rev-vdW-DF2 run on one W atom on substrate-free monolayer 1H-TaS2 with an isolated O_S point defect in the top S sublayer, where it lands from above finished: μ_W (Hirshfeld) = 0.00 μ_B, total magnetic moment = 0 μ_B, minimum W–Ta distance = 2.48 Å